{"compound": "4H-SiC", "system": "complex of hydrogen at an interstitial site and vanadium replacing silicon, 4H phase, 0 charge state, spin-1 state, on the Si k site, near-Cs symmetry", "method": "PBEsol on HSE06 geometries", "net spin on all the C atoms [electrons]": 0.15, "net spin on all the H atoms [electrons]": 0.10, "net spin on all the Si atoms [electrons]": 0.18, "net spin on all the V atoms [electrons]": 1.57}